Cu2InGaO4 (space group P-3m1, trigonal), +2.4% isotropic strain within the (0001) plane | GW (G₀W₀@PBEsol) | theoretical smallest direct gap 1.877 eV
Au2Ag3Pd3In2 (space group Pm, monoclinic), Pm ordering, 42% unlike pairs | DFT-PBEsol | volume 17 Å³/atom